DFT results

LC-ωPBE gives thortveitite-type magnesium diphosphate an onset of strong absorption (10 per μm) of 14.83 eV, a reflectance at 589 nm of 3.271 %, a refractive index at 589 nm of 1.442, an extinction coefficient at 589 nm of 0.000, a refractive index at 193 nm of 1.476 and an extinction coefficient at 193 nm of 0.000. As measured, Mg2P2O7 (P21/c) has a refractive index of 1.602.